{"formula": "bare W(110)", "case": "reaction [C4H11OSi]* + Hf(NMe2)4 → NMe2* + [C4H11OSi]Hf(NMe2)3* (Hf(NMe2)4 = tetrakis(dimethylamido)hafnium) at a full inhibitor layer of methoxytrimethylsilane (bound by SiMe3(OMe) → SiC4H11O* + ½ H2; 2.7 per nm²), 1.48 nm² cell", "xc": "rev-vdW-DF2//r2SCAN+rVV10", "remark": "not checked against measurements; an unconfirmed saddle", "energy of the transition state with respect to the separated reactants [eV]": 1.48, "activation barrier relative to the adsorbed state [eV]": 1.99}
{"formula": "a free-standing (111) film of 5 cation layers cut from cubic (Fm-3m) HfO2", "case": "at -3% biaxial strain, bare, held to its symmetry", "xc": "r2SCAN+rVV10", "remark": "not checked against measurements; keeps its phase only while its symmetry is held", "average metal–oxygen bond distance for surface O bonded to 3 cations [Å]": 2.17, "average q_Bader of surface O bound to 3 cations [e]": -1.34, "average metal–oxygen bond distance for surface O bonded to 4 cations [Å]": 2.16, "average q_Bader of surface O bound to 4 cations [e]": -1.35}
{"formula": "gaseous ZrF2(NMe2)⁻", "case": "singlet, anion of: (dimethylamido)difluorozirconium", "xc": "ωB97X-D3(BJ)", "zero point energy (ZPE) [eV]": 2.294}
{"formula": "alpha-cristobalite SiO2 (101) surface carrying 4.9 × 10¹⁴ single silanols/cm²", "case": "band of the O-H stretch of weakly hydrogen-bonded OH bonded to Si (one mode per cell) at the reacting site after the step O-H* + SiMe2(NMe2)2 → O-SiMe2(NMe2)* + HNMe2, cell area 1.6 nm²", "xc": "GGA-PBEsol", "remark": "the product may have lower forms", "avg. bond length (stretching bonds) [Å]": 0.982}
{"formula": "Al-terminated θ-CuAl2(110) with a flat, clean surface", "case": "cut with its top layer 1.35 Å above the next (Al) layer, termination variant 1, primitive surface cell", "xc": "r2SCAN + Boltzmann transport", "remark": "this method missed its lab check on pure metals", "diffuse scattering fraction 1 - p (0 for specular scattering)": 0.391, "thickness-normalized surface resistivity contribution, Δρ·t per surface, thick film, current-direction average [μΩ cm nm]": 5.12, "one surface's contribution to (ρ − ρ_0)d in a thick film with current along [001] [μΩ cm nm]": 4.13, "one surface's contribution to (ρ − ρ_0)d in a thick film with current along [1-10] [μΩ cm nm]": 6.11, "diffuse scattering fraction 1 - p before relaxation (0 for specular scattering)": 0.424, "slope of film resistivity versus inverse thickness per surface, thick-film limit, if surface scattering were fully diffuse [μΩ cm nm]": 13.10}
{"formula": "gaseous HfCl3(OCH2CF3)⁺", "case": "doublet, rearranged, cation of: trichloro(2,2,2-trifluoroethoxo)hafnium", "xc": "ωB97X-D3(BJ)", "zero point energy (ZPE) [eV]": 1.393}
{"formula": "Si2N2O", "sg": "Cmc21", "case": "P on Si's site, charge -2, spin 1/2, about C1 symmetry", "xc": "PBEsol on HSE06 geometries", "remark": "this charge is never the stable one", "total nitrogen spin population [electrons]": 0.23, "total oxygen spin population [electrons]": 0.10, "total phosphorus spin population [electrons]": 0.61, "total silicon spin population [electrons]": 0.06}
{"formula": "near-interface N dangling bond with mixed back bonds (two Si, one Ga) for Si3N4 on polar-oriented Al0.25Ga0.75N", "case": "1.5 Å into the amorphous Si3N4 from interface 1, the metal face, (0001), of Al0.25Ga0.75N against Si3N4, total charge 0, reaction: N• + H2 → N-H + H", "xc": "LC-ωPBE", "remark": "one path at one site in one model; the bonds that change differ from those named; the released atom ends up bonded, not free; more than one step, with one saddle converged; not checked against measurements", "E_a,rev [eV]": 2.84}
{"formula": "Cl on O's site in amorphous In-Ga-Zn oxide (In:Ga:Zn = 1:1:2)", "case": "at an O site originally bonded to In at 2.04 Å, Zn at 2.07 Å, Zn at 2.10 Å, In at 2.17 Å", "xc": "HISS", "remark": "a learned potential made the glass; not checked against measurements; one site in one model; includes a lasting rearrangement of the glass", "ΔE_rxn of O vacancy filling (½Cl2 reference, charge 0 → +1, E_F = E_C, negative when favored) [eV]": -2.04, "ΔE_rxn of O vacancy filling (½Cl2 reference, charge +2 → +1, E_F = E_C, negative when favored) [eV]": -4.10}
{"formula": "gaseous SiBr3I", "case": "name: tribromoiodosilane", "xc": "r2SCAN-D4//ωB97X-D3(BJ)", "adiabatic ionization energy (AIE) [eV]": 9.48}
{"formula": "amorphous Si3N4 surface with 4.3 NH2 nm⁻² and 4.3 NH nm⁻²", "case": "reaction N-H* + WF6 → N-WF5* + HF at a full inhibitor layer of acetic acid (bound by AcOH + NH2* → C2H3O2* + NH3; 4.3 per nm²), A = 1.16 nm², P = 10 Pa", "xc": "transition-state theory on optB88-vdW//r2SCAN+rVV10", "remark": "not checked against measurements; its edge-sharing tetrahedra may be unusually reactive; one patch of a glass that a learned potential made; the slab has a lower form; with estimated vibrations", "log₁₀ of the net reaction rate per surface site (s⁻¹) at 250 °C, side reactions ignored": -7.2, "log₁₀ of the net reaction rate per surface site (s⁻¹) at 400 °C, side reactions ignored": -5.7, "log₁₀ of the net reaction rate per surface site (s⁻¹) at 550 °C, side reactions ignored": -4.7}
{"formula": "reaction AlH(CH3)2* → AlH(CH3)* + CH3* on Al/Ni-terminated NiAl(110) precovered with 8.5 CO per nm²", "case": "surface cell area 0.94 nm²", "xc": "harmonic transition-state theory on optB88-vdW//rev-vdW-DF2", "remark": "the same calculation in rev-vdW-DF2 missed its lab check on clean surfaces' barriers", "log10 k_f(200 °C) in s⁻¹": 6.3, "log10 k_f(300 °C) in s⁻¹": 7.4, "log10 k_f(400 °C) in s⁻¹": 8.1}
{"formula": "amorphous In-Ga-Zn-O (In:Ga:Zn = 1:1:4)", "case": "Ga atom (with a share of the trapped electrons; neighbours O at 1.84, 1.92 and 1.95 Å; nearest metal Zn at 2.35 Å; 2.82 Å from the defect) at interstitial H (charge -1; as a hydroxyl; nearest metals Zn at 2.3 Å, In at 2.6 Å, Ga at 2.7 Å, In at 2.8 Å and Ga at 2.8 Å)", "xc": "r2SCAN ΔSCF", "remark": "not checked against measurements; a learned potential made the glass; it may ionize in a larger cell; metals trap two of the electrons, and in HSE06 such forms are almost never as stable as charge +1; without the cell's charged background, about 0.2 eV higher per unit of positive charge", "ΔBE(Ga 2p) relative to the Ga mean in the defect-free film [eV]": -0.56}
{"formula": "amorphous CaMgSi2O6", "case": "reaction Si-O + H2O → Si-OH + H-O of one molecule with one Si-O bond, at one 1.62 Å bond picked as typical, with the attacked Si bonded to 4 O, and the leaving O to 1 Si and 2 Ca at angles of 94° and 108° to the bond", "xc": "r2SCAN+rVV10", "remark": "this method missed its lab check on reaction energies; a learned potential made the glass; other bonds change too; the search is unsure in glasses with a metal", "Gibbs energy of reaction Δ_rG (25 °C, all partial pressures 1 bar) [eV]": 0.35, "Gibbs energy of reaction Δ_rG (400 °C, all partial pressures 1 bar) [eV]": 0.98, "Gibbs energy of reaction Δ_rG (900 °C, all partial pressures 1 bar) [eV]": 1.77}
{"formula": "amorphous In-Zn mixed oxide with a molar In-to-Zn ratio of 1:5", "case": "O atom (bonded to 1 In and 3 Zn; 3.85 Å from the defect) at an O vacancy holding one H (charge +1; as H on metal; the missing O was bonded to 4 Zn; nearest metals Zn at 1.8 Å, Zn at 1.8 Å, Zn at 2.4 Å, Zn at 2.9 Å and Zn at 3.1 Å)", "xc": "r²SCAN", "remark": "not checked against measurements; a learned potential made the glass; without the cell's charged background, about 0.2 eV higher per unit of positive charge; with the core hole its sign may differ", "O 1s binding energy shift in the initial-state approximation, relative to the O mean in the pristine film [eV]": -0.57, "initial-state contribution to the O 1s binding energy shift, referenced to the same atom with no defect present [eV]": 0.03}
{"formula": "second intermediate in the aqueous cleavage of the Si-N bond of Si(NH2)3-NH2 (a cluster model of silicon nitride) by HF with H3PO4", "case": "3 further explicit waters, etchant at 1 mol/L, its parts already together, associative path; at this point: adduct", "xc": "ωB97M-V/SMD//B3LYP-D4", "WBI of the Si–N bond to the leaving group": 0.47, "IAO atomic charge at the Si centre [e]": 1.82, "partial charge on the leaving nitrogen from intrinsic atomic orbital analysis [e]": -0.79, "Wiberg bond order of the new Si–F bond": 0.52}
{"formula": "nitrogen at the coherent interface between copper (111) and bilayer hexagonal BN", "case": "most stable interstitial site, solute density one per 0.66 nm², cells matched 1:1 at the surfaces, in-plane twist 0°, BN strains 0.7% and 0.7%", "xc": "r2SCAN+rVV10", "remark": "not checked against measurements; an idealized interface, with no sites tried inside the BN", "solute binding energy relative to an interstitial site in bulk Cu, negative if bound [eV]": -0.81}
{"formula": "a-InGaZnO4", "case": "Ga atom (bonded to 4 O; 2.83 Å from the defect) at interstitial H (charge +1; as a hydroxyl; nearest metals Ga at 2.4 Å, Zn at 2.5 Å, In at 2.7 Å, Ga at 2.8 Å and In at 3.1 Å)", "xc": "r²SCAN", "remark": "not checked against measurements; a learned potential made the glass; without the cell's charged background, about 0.2 eV higher per unit of positive charge; with the core hole its sign may differ", "Ga 1s binding energy shift in the initial-state approximation, relative to the Ga mean in the pristine film [eV]": 0.02, "initial-state contribution to the Ga 1s binding energy shift, referenced to the same atom with no defect present [eV]": 0.20}
{"formula": "wurtzite GaN", "sg": "P63mc", "case": "Sn on Ga's site next to a vacancy of Ga, net spin 2 μB at charge 0 and 1 μB at charge -1", "xc": "HSE", "remark": "the carrier changes its orbital on the way; such barriers missed their lab check, and real ones can be far lower", "Marcus barrier height for electron trapping at the defect with charge 0 [eV]": 0.52, "Marcus hole-capture barrier, q = -1 [eV]": 0.38}
{"formula": "bulk non-polar orthorhombic (Pbcn) ZrO2", "xc": "r2SCAN on r2SCAN+rVV10 geometries", "remark": "not checked against measurements; the Pbcn crystal isn't quite a minimum", "energy difference E − E_m (m: bulk monoclinic P21/c phase) [meV per cation]": 125.9}
{"formula": "an O vacancy in amorphous In2O3", "case": "180-atom sample no. 6, Fermi level at the conduction band minimum, against ½O2", "xc": "HSE", "remark": "a learned potential made the glass; not checked against measurements; corrected for the glass's own relaxation", "lowest defect formation energy over all sites, charge state +2 [eV]": 1.22}
{"formula": "wurtzite GaN with 16.7% Be and 16.7% Zr on the cation sublattice", "case": "no applied stress, one SQS realization with cell contents Ga32Be8Zr8N48", "xc": "r2SCAN+rVV10", "mean net Bader charge of Ga [e]": 1.64, "mean net Bader charge of Be [e]": 1.73, "mean net Bader charge of Zr [e]": 2.30, "mean net Bader charge of N [e]": -1.76}
{"formula": "gas-phase ion-pair formation e⁻ + TiCpH → TiH⁺ + Cp⁻ + e⁻", "xc": "PBE0-D3(BJ)//ωB97X-D3(BJ)", "remark": "not checked against measurements", "0 K thermochemical threshold energy [eV]": 9.23}
{"formula": "cubic ruthenium monoaluminide", "sg": "Pm-3m", "case": "vacancy-mediated Co diffusion, replacing aluminum, with an aluminum-site vacancy as its partner", "xc": "r²SCAN", "remark": "this method missed its lab check; an upper bound; the vacancy wasn't relaxed in its final electronic state", "diffusion activation energy at constant vacancy concentration [eV]": 3.55}
{"formula": "pristine Ru(0001)", "case": "reaction Hf(NMe2)4 → Hf(NMe2)4* (between the inhibitors; Hf(NMe2)4 = tetrakis(dimethylamido)hafnium) at a full inhibitor layer of 1,2,4-triazole (bound by triazole → C2H3N3*; 3.8 per nm²), less one molecule per cell,, A = 1.57 nm², P = 10 Pa", "xc": "transition-state theory on rev-vdW-DF2//r2SCAN+rVV10", "remark": "not checked against measurements; from a constrained structure, not a true saddle; the inhibitors move aside, over an unknown barrier; the top may be a constrained point on the way into the layer; with estimated vibrations", "lg(k/s⁻¹) for the reaction starting from the adsorbed state, 250 °C": 9.0}
{"formula": "an adatom of P on free-standing monolayer phosphorene", "xc": "r2SCAN+rVV10", "remark": "not checked against measurements", "formation energy when neutral (from black P) [eV]": 1.60, "formation energy when neutral (with P from the monolayer itself) [eV]": 1.51}
{"formula": "amorphous SiOₓ with x = 1.75 (modelled as Si40O70)", "case": "reaction Si-O + H2O → Si-OH + H-O of one molecule with one Si-O bond, at one 1.64 Å bond picked for a low transition state and for a low product, with the attacked Si bonded to 3 O and 1 Si, and the leaving O to 2 Si at an angle of 139° to the bond", "xc": "rev-vdW-DF2 on r2SCAN+rVV10 geometries", "remark": "the same calculation in r2SCAN+rVV10 missed its lab check on reaction energies; the glass is a bond-switching model", "Δ_rE relative to the infinitely separated molecule and glass, negative if exoergic [eV]": -0.49}
{"formula": "amorphous WO3 with 4.1 OH per nm² (a model of tungsten's native oxide)", "case": "reaction O-H* + MoO2Cl2 → O-MoO2Cl* + HCl at a full inhibitor layer of ethanol (bound by EtOH + OH* → C2H5O* + H2O; 3.4 per nm²), 1.46 nm² cell, gas at 10 Pa", "xc": "transition-state theory on HSE06-D3(BJ)//r2SCAN+rVV10", "remark": "not checked against measurements; one patch of a glass that a learned potential made; with estimated vibrations", "log₁₀ of the net reaction rate per surface site (s⁻¹) at 250 °C, side reactions ignored": -4.4, "log₁₀ of the net reaction rate per surface site (s⁻¹) at 400 °C, side reactions ignored": -3.4, "log₁₀ of the net reaction rate per surface site (s⁻¹) at 550 °C, side reactions ignored": -2.8}
{"formula": "splitting of Zn(OH)(H2O)2-OZn(OH)(H2O)2 at the Zn-O linkage by aqueous HCl etchant (cluster model for IGZO, ITO and other In, Ga, Zn or Sn oxides)", "case": "explicit solvation by 3 extra waters, 1 molar etchant in preassociated form, bond from metal to entering group formed first", "xc": "r2SCAN-D4/SMD//B3LYP-D4", "remark": "this method missed its lab check; the change with temperature is unreliable; the metal has fewer neighbors than in many solids, so may react far more easily than its film; the metal may hold too few waters; ωB97M-V's barriers on metals are below measured ones; forms with a further bridge, which can be much lower, were left out", "log10(k_Eyring/s⁻¹) per bond at 80 °C with 1 mol/L pre-associated etchant": 6.5}
{"formula": "TiO2 with a rutile-type crystal structure", "case": "(111) film at -3% biaxial strain, space group Cm, the ideal rutile cell's axes a ≤ b", "xc": "DFT-LDA", "remark": "not checked against measurements; functionals disagree on how polar it is; undoped rutile TiO2 comes out much too soft", "mean Ti polar displacement along the a axis [Å]": 0.013, "mean polar off-centring of titanium along the b axis [Å]": 0.013, "average polar displacement of Ti along c [Å]": 0.009}
{"formula": "extra copper atom in organosilicate glass (SiCOH) with one methyl group per three Si", "case": "net charge 0, mean of per-cell minimum-energy sites", "xc": "r2SCAN+rVV10 on r2SCAN geometries", "remark": "not checked against measurements; the glass is a bond-switching model", "solution energy with bulk copper as the reference state [eV]": 3.49, "solution energy relative to an isolated Cu atom [eV]": -0.65}
{"formula": "bulk ZrF4", "sg": "C2/c", "case": "etch reaction ZrF4(s) + 2 H2(g) → ZrH2F2(g) + 2 HF(g)", "xc": "RPBE//r2SCAN+rVV10", "remark": "only r2SCAN+rVV10 has a lab check's verdict", "overall energy of reaction per atom etched [eV]": 4.72}